Nb4V2Mo3 (P-3m1) / HSE06 / density of states N(E) averaged over approximately E$_{F}$ ± 0.2 eV 0.860 states/eV per atom
Nb4VC5, (110) film, about 9 Å thick ({321} on the underlying cubic axes), with Mo for the outermost Nb / r²SCAN / density of states N(E) averaged over approximately E$_{F}$ ± 0.2 eV 0.452 states/eV per atom
Ag4CuIn (P3m1), (11-20) surface, 5.9 Å film / HSE06 (remark: doubtful) / density of states N(E) averaged over approximately E$_{F}$ ± 0.2 eV 0.308 states/eV per atom
AsIn$_{2}$N (Pmc2$_{1}$, orthorhombic) / BEEF-vdW / density of states N(E) averaged over approximately E$_{F}$ ± 0.2 eV 0.063 states/eV per atom
AsSb$_{4}$Y$_{5}$(110) slab (I4/mmm, tetragonal), slab thickness = 12.1 Å / PBEsol / density of states N(E) averaged over approximately E$_{F}$ ± 0.2 eV 0.136 states/eV per atom
TiCo2Al, (100) film, about 9 Å thick (on the ordered crystal's own axes), with Ni for the outermost Al / vdW-DF-C09 (remark: doubtful: the cells may be in different spin or electronic states, so their differences needn't come from the stated change) / density of states N(E) averaged over approximately E$_{F}$ ± 0.2 eV 0.946 states/eV per atom
Sc2AuAl3 (P63/mmc), (10-10) surface, 9.3 Å film / r²SCAN / density of states N(E) averaged over approximately E$_{F}$ ± 0.2 eV 0.824 states/eV per atom
BaIr$_{2}$Sn$_{2}$, (010) slab, thickness ≈ 12 Å, indices referred to the ordered cell, Pb substituted for the outermost Sn / HSE06 / density of states N(E) averaged over approximately E$_{F}$ ± 0.2 eV 0.429 states/eV per atom